DFT results

crystal  theory  remark  thermochemical onset at 0 K [eV]
ion-pair production in the gas phase (e + SiH3I → SiH2I⁺ + H⁻ + e)  r2SCAN-D4//ωB97X-D3(BJ)  not checked against measurements  10.72
the gas-phase dissociative electron attachment e⁻ + GaH3(NMe3) → GaH3⁻ + NMe3  CCSD(T)//ωB97X-D3(BJ)  not checked against measurements  0.86